Mo1 Te4 Ti1 [P-6m2] was studied in r2SCAN (remark: doubtful: it includes the strain energy of another functional's geometry), where its formation energy from the elements equals -0.49 eV atom⁻¹.